r2SCAN predicts that a B2 Fe1 Rh1 Ru4 Ti2(102) slab (P2/m) has a surface energy σ of 2.75 J/m^2.